Computed values

r²SCAN run on YCuZn3 (space group Cmcm) finished: absorption of a small sphere in water (400 to 700 nm) = 31 μm²/μm³, absorption of a small sphere in water (700 to 1350 nm) = 2.3 μm²/μm³
r²SCAN run on Y2CuAl7 (space group P4mm) finished: absorption of a small sphere in water (400 to 700 nm) = 10 μm²/μm³, absorption of a small sphere in water (700 to 1350 nm) = 3.9 μm²/μm³